Calculated properties

* amorphous ternary oxide containing indium and zinc in a mole ratio of 5 to 1, O atom (bonded to 3 In and 1 Zn; 3.59 Å from the defect) at interstitial H (charge +1; as a hydroxyl; nearest metals In at 2.4 Å, In at 2.5 Å, In at 2.6 Å, In at 2.8 Å and In at 3.3 Å): DFT-r2SCAN (remark: such values missed their lab check; a learned potential made the glass) C_Q (e²qQ/h) of ¹⁷O 1.77 MHz, asymmetry η_Q of the quadrupole coupling tensor 0.52
* SiF2Br⁻ formation by electron attachment to gas-phase SiF3Br with loss of a neutral fluorine atom: ωB97M-V//ωB97X-D3(BJ) (remark: not checked against measurements) thermodynamic energy threshold E_thr at 0 K 3.95 eV
* freestanding (001)-oriented HfO2 thin film 4 cation layers thick, cut from the ferroelectric orthorhombic Pca2_1 phase, polar axis c, with 1 × (OH⁻ added on the positive face and H⁺ added on the negative face) per 26 Å² cell: r2SCAN+rVV10 (remark: not checked against measurements; sensitive to the arrangement of H; the k-mesh can miss a band edge) electron affinity χ of the positively poled surface, referenced to the bulk conduction band minimum 2.00 eV, E_vac − E_CBM(bulk) at the negative polar face 2.02 eV
* loss of one H atom from adsorbed CH3C(CH)N to the Co(0001) surface, leaving CH3C(C)N* and H*: rev-vdW-DF2 (remark: not checked against measurements) energy change of the surface reaction, each species adsorbed on its own 0.05 eV
* gas-phase reaction HfF4(AsH3) → HfF4 + AsH3: ωB97M(2)//PBE0-D3(BJ) (remark: not checked against measurements) bond dissociation enthalpy, ΔH_298 33.6 kJ mol⁻¹
* the gas-phase dissociative ionization e⁻ + MoCl3(OEt) → MoCl3⁺ + OEt + 2 e⁻: ωB97M-V//ωB97X-D3(BJ) (remark: not checked against measurements; a structure keeps a stray imaginary mode) thermodynamic energy threshold E_thr at 0 K 12.30 eV
* a-SiO2 (4.1 OH/nm²), reaction O-H* + Hf(NMe2)4 → O-Hf(NMe2)3* + HNMe2 (Hf(NMe2)4 = tetrakis(dimethylamido)hafnium) at a full inhibitor layer of butyl(dimethylamino)dimethylsilane (bound by SiMe2(nBu)(NMe2) + H* → SiC6H15* + C2H7N; 2.1 per nm²), 1.45 nm² cell, gas at 10 Pa: transition-state theory on optB88-vdW//r2SCAN+rVV10 (remark: not checked against measurements; from a constrained structure, not a true saddle; one patch of a glass that a learned potential made; the slab has a lower form; the true top may be higher; with estimated vibrations) k_B T² d ln k/dT for the reaction from the adsorbed state at 250 °C 1.15 eV, common logarithm of the forward reaction rate coefficient (per second, from the adsorbed state) at 250 °C -1.2, log10 of the backward rate constant (s⁻¹) at 250 °C 1.6, log10 γ (γ = reaction probability per collision) at 250 °C -10.1
* CCO* → CO* + C* on Ir(211): harmonic transition-state theory on RPBE//rev-vdW-DF2 log10 of the forward rate constant in s⁻¹ at 200 °C 11.8, log10 of the forward rate constant in s⁻¹ at 300 °C 12.0, log10 of the forward rate constant in s⁻¹ at 400 °C 12.2, log10 of the reverse rate constant in s⁻¹ at 300 °C, per site at unit coverages 0.2
* zinc-blende GaSb (space group #216), P_Sb defect, neutral, 1e20 defects/cm³: PBEsol (partly with r2SCAN force constants) + T-matrix and Boltzmann transport (remark: the same calculation in r2SCAN missed its lab check; the host's gap nearly or wholly closes in this functional) lattice thermal conductivity κ_L at 300 K in the mass-only approximation for defect scattering 23.6 W/(m K), κ_lat at 300 K with the defect modeled as a pure force-constant perturbation 25.8 W/(m K)
* O2_i molecule in a-In-Ga-Zn-O at an In:Ga:Zn atomic ratio of 1:3:6, at a site beside a void where it rests at charge 0 as a triplet O2 molecule, with O bonded to no metal, and O bonded to no metal: HSE06 (relaxed in HSE06) (remark: a learned potential made the glass; not checked against measurements, and a related check on crystals missed; one site in one model; includes a lasting rearrangement of the glass) (0/2−) charge transition level below the CBM 0.82 eV, (0/−) charge transition level below the CBM 0.92 eV, (−/2−) charge transition level below the CBM 0.72 eV
* Al(C2H5)2Br adsorbed on Al-terminated Al3Ta(110): detailed balance with unit sticking on rev-vdW-DF2 (remark: this method missed its lab check on binding energies; some starts fell apart, so it may be short-lived) log10 of the desorption rate constant in s⁻¹ at 200 °C 0.1, log10 of the desorption rate constant in s⁻¹ at 300 °C 3.2, log10 of the desorption rate constant in s⁻¹ at 400 °C 5.4
* gaseous Fe(CO)3(OH2), name: aquatricarbonyliron: binary-encounter-Bethe (BEB) theory on Hartree-Fock orbitals with an ωB97M-V threshold (remark: not checked against measurements; Hartree-Fock's electronic state may differ from DFT's) σ_max (total electron-impact ionization) 13.1 Å², electron energy E_max at peak ionization cross section 99 eV